According to OFR2, NiGe [P4/nmm, no. 129] has a calculated Eg of 0.00 eV.

According to PBEsol, Zn₃CdSiO₆ [R3m, no. 160] has a volume per atom of 11.3 Å^3/atom.

At the PBEsol level, Ti₂CuAs₃ [P4̄m2, no. 115] shows a formation energy per atom of -0.61 eV/atom.

At the SOGGA level, CdSiN₂ [I4̄2d, no. 122] ((001) in-plane biaxial strain of +2.4%) shows a frequency of the lowest Γ-point optical mode (negative values denote imaginary frequencies) of 119.2 1/cm, an ε∞ (isotropic average) of 5.959, a directionally averaged long-wavelength refractive index of 2.441 and a double refraction (ne − no) of -0.068.

At the HSE06 level, ScZrSb [P4/nmm, no. 129] shows a volume per atom of 22.2 Å^3/atom.

At the HSE06 level, TaMnPt2 [Fmmm] shows a DOS near EF (about ±0.4 eV) of 0.400 states/eV per atom, a spin polarisation of the electronic states near the Fermi level of -43.46 % and a highest spin magnetic moment among all atomic sites of 4.102 μ_B.

At the rigid-ion Morse (force field) level, ZnMg₃Si₂O₈ [Cm, no. 8] (+3% [001] uniaxial strain) (remark: without LO-TO splitting) shows a highest Γ-point phonon frequency of 871 1/cm.

At the MACE-MPA-0 (machine-learned potential) level, Ru₄Mo₃V [P6̄m2, no. 187] shows a frequency of the lowest Γ-point optical mode (negative values denote imaginary frequencies) of 38.94 1/cm.

According to LDA, KScC2O6 [R-3] has an electron band mass of 1.07 m_e.

At the LDA level, ScAlN2 [R3m] (at 16 GPa) (remark: doubtful) shows an electron band mass of 1.43 m_e.

At the HSE06 level, V₃Hf₃C₂N₄ [P3m1, no. 156] (fixed Ti₃V₃C₂N₄ cell) shows a calculated Eg of 0.00 eV.

According to PBEsol, GaCu₂TiLa [I4̄m2, no. 119] (fixed LaTiIr₂Ga cell) has an e-ph resistivity at 300 K (I ∥ ab) of 76.39 μΩ cm, a phonon-limited resistivity along the c axis at 300 K of 85.98 μΩ cm, a λ of 0.368 and a mean free path of electrons at 300 K of 3.142 nm.